At the r²SCAN level, AuSn2Sb (space group R3m) shows a lattice parameter a of 4.223 Å, a cell parameter along the c axis of 20.56 Å, a mass density of 8.725 g/cm3, a mean nearest-neighbour distance of 2.903 Å and a minimum interatomic distance of 2.828 Å.